Crystal & Space group & System & Functional & Result & expt. \\
\hline
SnMn3N & P-4m2, No. 115 & - & PBE+U & magnetic moment 0.0 μB per atom & SnMn3N (perovskite, Pm-3m): saturation moment per atom 0.396 μB (ferromagnetic, per Mn atom) \\
SnSi4C5 & I-4m2 & -1.5% biaxial strain in the (100) plane & GGA-PBEsol & calculated band gap 0.9 eV & - \\
Zn2Cd2Se3Te & Pmm2, No. 25 & - & PET-MAD-S 1.6 (machine-learned potential) & G_VRH 20.54 GPa; aggregate Young's modulus Y (VRH) 54.22 GPa & - \\
SnSrN2 & P4/nmm, No. 129 & - & HSE06 & calculated band gap 1.5 eV & - \\
ordered Ba0.5Sr0.5O & R-3m, No. 166 & R-3m atomic arrangement & B3LYP & calculated band gap 4.3 eV & - \\
SnBrI & - & sheet & GGA-PBEsol & avg. NN distance r_NN 3.039 Å; thickness between the outermost atoms 3.497 Å; lattice parameter a 4.363 Å; ⟨d_NN⟩ (Sn site, 6-fold coordination) 3.069 Å & - \\
VN & Fm-3m & on the lattice of NbN & GGA-PBEsol & density of electronic states g(E) within roughly 0.2 eV on either side of the Fermi level 1.268 states/eV per atom; average Fermi velocity 2.939 10⁵ m/s; spin polarisation in the vicinity of the Fermi level 44.96 %; highest spin moment of any atom 0.714 Bohr magnetons & - \\
InB3As4 & P-43m, No. 215 & - & r²SCAN & D_calc 5.411 g/cm³; avg. NN distance r_NN 2.206 Å; lattice parameter a 5.157 Å; ⟨d_NN⟩ (B site, 4-fold coordination) 2.172 Å & - \\